Q: What does ωB97X-D3(BJ) give for gas-phase ligand exchange between TaBr5 and BCl3 to form TaBr4Cl and BBrCl2?
A: The S(TS) − ΣS(isolated starting reactants) at 298 K and 1 bar for step 2 of 2 on the singlet path is -169.4 J/(mol K) and the ZPE(TS) − ΣZPE(separated reactants) for step 2 of 2 on the singlet path is 0.4 kJ mol⁻¹.